{"formula": "SrCa2Cu3O6", "sg": "No. 65", "xc": "PBEsol", "D(E) averaged from about 0.4 eV below to about 0.4 eV above E_F [states/eV per atom]": 0.201}
{"formula": "B2 MnPd", "case": "[001] axis strained uniaxially by +2%", "xc": "r²SCAN", "D(E) averaged from about 0.4 eV below to about 0.4 eV above E_F [states/eV per atom]": 0.460, "highest spin moment of any atom [μ_B]": 4.165, "strain energy per atom [meV/atom]": -2.389, "tension-positive uniaxial stress [GPa]": -2.371, "measured": "unstrained MnPd (CuAuI type, P4/mmm): ordered moment 4.4 μB (for Mn, 298 K, neutron diffraction)"}
{"formula": "CrS2", "sg": "No. 227", "case": "-3% (001) biaxial strain", "xc": "PBEsol", "D(E) averaged from about 0.4 eV below to about 0.4 eV above E_F [states/eV per atom]": 0.693, "spin polarization around the Fermi energy [%]": 71.80, "highest spin moment of any atom [μ_B]": 2.172, "strain energy per atom [meV/atom]": 10.21, "⟨σ_∥⟩ (tension positive) [GPa]": -3.266}
{"formula": "cubic perovskite PbVO3", "case": "without spin polarization", "xc": "PBE", "D(E) averaged from about 0.4 eV below to about 0.4 eV above E_F [states/eV per atom]": 0.385}
{"formula": "Pd2Cd", "sg": "P63/mmc", "xc": "PBEsol", "D(E) averaged from about 0.4 eV below to about 0.4 eV above E_F [states/eV per atom]": 0.625}
{"formula": "Ti2Mo2C3Si", "sg": "P63/mmc", "xc": "LDA", "D(E) averaged from about 0.4 eV below to about 0.4 eV above E_F [states/eV per atom]": 0.449}
{"formula": "Nb5ZrN6", "sg": "No. 164", "xc": "LAK", "D(E) averaged from about 0.4 eV below to about 0.4 eV above E_F [states/eV per atom]": 0.446}
{"formula": "Li6In5Al", "sg": "P3m1", "case": "at 10 GPa", "xc": "PBE", "D(E) averaged from about 0.4 eV below to about 0.4 eV above E_F [states/eV per atom]": 0.143}
{"formula": "TlLiTi4O8", "sg": "F-43m", "xc": "PBE", "D(E) averaged from about 0.4 eV below to about 0.4 eV above E_F [states/eV per atom]": 0.395, "spin polarization around the Fermi energy [%]": 15.50, "highest spin moment of any atom [μ_B]": 0.193}
{"formula": "HfRu2IrO8", "sg": "No. 12", "xc": "RPBE", "D(E) averaged from about 0.4 eV below to about 0.4 eV above E_F [states/eV per atom]": 0.648}
{"formula": "RuCo3Si8", "sg": "No. 65", "xc": "LDA", "D(E) averaged from about 0.4 eV below to about 0.4 eV above E_F [states/eV per atom]": 0.384}
{"formula": "VTaNbC3", "sg": "No. 8", "xc": "AM05", "D(E) averaged from about 0.4 eV below to about 0.4 eV above E_F [states/eV per atom]": 0.429}
{"formula": "ordered Mo0.5W0.5N", "sg": "No. 187", "case": "P-6m2 ordering, 6% unlike pairs", "xc": "r²SCAN", "D(E) averaged from about 0.4 eV below to about 0.4 eV above E_F [states/eV per atom]": 0.435, "total energy with respect to the P-6m2 configuration with 12% unlike-atom pairs [meV/atom]": 2.480}
{"formula": "Al4HfZrC5", "sg": "No. 160", "case": "-1% (11-20) biaxial strain", "xc": "LDA", "D(E) averaged from about 0.4 eV below to about 0.4 eV above E_F [states/eV per atom]": 0.157}
{"formula": "Ti3C2Si", "sg": "No. 194", "xc": "PBE", "D(E) averaged from about 0.4 eV below to about 0.4 eV above E_F [states/eV per atom]": 0.315}
{"formula": "Zr2CN", "sg": "No. 12", "xc": "PBEsol", "D(E) averaged from about 0.4 eV below to about 0.4 eV above E_F [states/eV per atom]": 0.257, "E − E(C2/m ordering) [meV/atom]": 1.137}